At the SevenNet-l3i5+D3(BJ) (machine-learned potential) level, ordered GaTe$_{0.25}$Se$_{0.75}$ [P3m1, trigonal] ([11$\bar{2}$0] axis strained uniaxially by +2.4%) shows a cell volume per atom of 26.5 Å3/atom.
According to PBE0@PBE, zirconium(IV) iodide [C2/c, monoclinic] (-2.25% (001) biaxial strain, out-of-plane dimension fixed) has a calculated smallest valence-to-conduction band gap at the same k-point of 3.424 eV.
According to DFT-PBEsol, a sheet of ZrMoSe$_4$ (ΔL/L$_0$ = +2% along the in-plane direction orthogonal to a shortest lattice vector, other dimensions clamped) has a work function φ of 5.69 eV.
According to DFT-PBE, ordered Ge$_{0.125}$Si$_{0.875}$C [P3m1, trigonal] (+1.5% strain along [0001], no Poisson relaxation) has a direction-averaged hole mass m$_h$ (harmonic mean) of 0.599 m0, a strain energy E$_s$ of 3.746 meV per atom and an axial stress under uniaxial loading (tensile positive) of 7.495 GPa.